Calculated properties

With B3LYP-D4/C-PCM, we obtain for the third transition state for Si–N bond breaking in silicon nitride wet etching by aqueous HF (cluster model SiF3-N(SiH3)2) (3 further explicit waters, etchant at 1 mol/L, associative path; at this point: Si-O forms) a Si-N distance (bond to the leaving group) of 1.941 Å, a magnitude of the imaginary frequency of 85 cm-1, a Si-O distance (forming bond) of 3.007 Å and an angle between the forming bond and the bond to the leaving group of 87 degrees.
With RPBE on rescaled r2SCAN geometries (VASP), we obtain for Mo substituting for Al at the (111) coherent twin boundary in Al [Fm-3m, No. 225] (relative to its site in the bulk) (remark: not checked against measurements; the reference site may not be converged) a site energy (0.0 Å from the fault's middle, in hexagonal stacking) of -0.039 eV and a site energy (2.3 Å from the fault's middle, in cubic stacking) of 0.225 eV.
Calculations on one bismuth atom on free-standing monolayer 1H-MoTe2 with one molybdenum vacancy with r2SCAN+rVV10 (remark: not checked against measurements; leaving the opening costs more) yield a barrier to pass through the sheet from its deepest site of 2.19 eV.
With r2SCAN+rVV10, we obtain for an N atom (bonded to 2 H, and to 2 Ir of the surface) of intact adsorbed NH2 on bare (111)-oriented iridium surface (coverage 0.98 per nm²) a shortest bond length N-H of 1.01 Å, a longest bond length N-H of 1.02 Å, a bond length N-Ir (to the surface) of 2.08 Å and a height above the adsorbate-free surface's top heavy atom of 1.7 Å.
With optB88-vdW//rev-vdW-DF2, we obtain for CHNH2* dissociation to CHNH* + H* over Si-terminated HfSi(210) (lattice constants b < c < a) (remark: the same calculation in rev-vdW-DF2 missed its lab check) an activation barrier from the adsorbed reactant of 1.42 eV.
With r2SCAN, we obtain for an added oxygen atom in amorphous Ti37Al27C36 (in one cell, at the highest saddle of the easiest endless path, with nearby atoms Al 1.75, Al 1.79, Ti 1.98 Å away) (remark: a learned potential made the glass) a Bader charge of O of -1.67 e, a rough partial volume of O of 4.5 Å³ and a largest displacement of a host atom (one of Al) of 0.69 Å.
With ωB97M-V//r2SCAN+rVV10, we obtain for the reaction [C4H9S]* + Ru(tmm)(CO)3 → [C4H9S]Ru(tmm)(CO)2* + CO (Ru(tmm)(CO)3 = tricarbonyl(trimethylenemethane)ruthenium) at a full inhibitor layer of butanethiol (bound by BuSH + OH* → C4H9S* + H2O; 3.3 per nm²) on amorphous HfO2 surface bearing 6.7 OH groups per nm² (1.19 nm² cell) (remark: not checked against measurements; an unconfirmed saddle; one patch of a glass that a learned potential made) a transition-state energy (relative to the separated reactants) of 0.85 eV and an activation barrier (from the adsorbed state) of 1.64 eV.
Calculations on a surface Ru atom (bonded to H, 6 Al and 4 Ru, and to C of the adsorbate; 0.1 Å above the adsorbate-free surface's top heavy atom; one of 2 alike) beside intact adsorbed NiCp2 on clean RuAl(110) (coverage 1.00 per nm²) with r2SCAN ΔSCF on r2SCAN+rVV10 geometries (remark: its lab check passed, but had no case like this; partly dissociated, with a bond stretched by over 18%; its calibration, in a metal, may not carry over) yield a core-level Ru 3d5/2 binding energy (from the Fermi level, calibrated to one measured line) of 278.77 eV.
With PBE0-D3(BJ)/SMD//B3LYP-D4, we obtain for the aqueous cleavage of the Si-N bond of Si(NH2)3-NHCH3 (a cluster model of SiCN) by H3PO4 (3 further explicit waters, etchant at 1 mol/L, associative path) (remark: this method missed its lab check) a Gibbs energy of the third intermediate relative to the separated reactants (adduct, 25 °C) of -87.9 kJ/mol, a Gibbs energy of the fourth transition state relative to the separated reactants (Si-N breaks, 25 °C) of -46.6 kJ/mol and a Gibbs energy of the product complex relative to the separated reactants (25 °C) of -149.5 kJ/mol.
With transition-state theory on CCSD(T)//PBE0-D3(BJ) with Lindemann falloff, we obtain for the gas-phase reaction SiH3Br → SiHBr + H2 (remark: the same calculation in ωB97M-V missed its lab check on main-group rates) a log10 of the rate constant in s⁻¹ (300 °C, in 100 Pa of N2) of -11.0.
Calculations on La2Au [Pnma, No. 62] (r2SCAN structure, axes b < a < c) with r2SCAN + SOC + Boltzmann transport with a constant mean free path (remark: the same calculation in r2SCAN missed its lab check; a component's sign depends on the scattering that is assumed; so anisotropic that a polycrystal's value can lie far from the mean) yield an ordinary weak-field Hall coefficient at 295 K (negative if electron-like) (field along a) of 3.90 ×10⁻¹⁰ m³/C, an ordinary weak-field Hall coefficient at 295 K (negative if electron-like) (field along b) of 7.04 ×10⁻¹⁰ m³/C, an ordinary weak-field Hall coefficient at 295 K (negative if electron-like) (field along c) of -0.643 ×10⁻¹⁰ m³/C and an ordinary weak-field Hall coefficient at 295 K (negative if electron-like) (averaged over directions) of 3.43 ×10⁻¹⁰ m³/C.
Calculations on the reaction MoCl5 → MoCl4* + Cl* at a full inhibitor layer of benzotriazole (bound by benzotriazole + OH* → C6H4N3* + H2O; 3.6 per nm²) on amorphous Al2O3 surface bearing 7.2 OH groups per nm² (1.11 nm² cell, gas at 10 Pa) with transition-state theory on HSE06-D3(BJ)//r2SCAN+rVV10 (remark: not checked against measurements; a structure isn't fully relaxed; from a constrained structure, not a true saddle; one patch of a glass that a learned potential made; the final products' energy is unknown; the slab has a lower form; the top may be a constrained point on the way into the layer; with estimated vibrations) yield a log10 of the net rate per site in s⁻¹, ignoring competing reactions (250 °C) of -30.7, a log10 of the net rate per site in s⁻¹, ignoring competing reactions (400 °C) of -24.4 and a log10 of the net rate per site in s⁻¹, ignoring competing reactions (550 °C) of -20.4.
Calculations on planar-constrained hexagonal h-GaN with 8.33% of the cations replaced by Gd (clamped to the wurtzite phase's (0001) plane at +1% biaxial strain, one quasi-random Ga44Gd4N48 cell) with HSE06 on r2SCAN+rVV10 geometries (remark: not checked against measurements) yield an energy relative to the wurtzite film of 470.0 meV per formula unit.
With r2SCAN+rVV10, we obtain for 6.25 cat.% Y-doped tetragonal (P42/nmc) ZrO2 with charge-compensating vacancies on 1.56% of the oxygen sites and the dopants filling consecutive cation planes perpendicular to the c axis of the polar phase (stress-free, Zr30Y2O63 cell) (remark: this method missed its lab check) an energy relative to the polar Pca21 phase of -2.7 meV per formula unit.
With rev-vdW-DF2, we obtain for the band of the antisymmetric deformation of SiH3 bonded to Ge (4 modes per cell) at the reacting site after the step Si2H6(g) → SiH3* + SiH3* (at the two atoms of one dimer (bare Ge and bare Ge)) on Si(001)-2×1 with adsorbed H on all spectator sites (2.4 nm² cell) (remark: not checked against measurements; the product may have lower forms) an infrared intensity (per cell, field normal to the surface) of 4.9 km/mol.
Calculations on a T-phase (P42/nmc) Hf0.5Zr0.5O2 (100) film with 8 layers of metal ions and vacuum on both sides (indexed on a 3.6 × 3.6 × 5.2 Å cell, Hf and Zr in alternate planes, with 3 H2O taken up on each face per 37 Å² cell) with LDA on r2SCAN+rVV10 geometries (remark: the same calculation in r2SCAN+rVV10 missed its lab check; it may have no barrier to the lower form; rough, as the bare film leaves this phase; only metastable) yield an energy change from the bare film (per H2O taken up, negative if favorable) of -1.537 eV.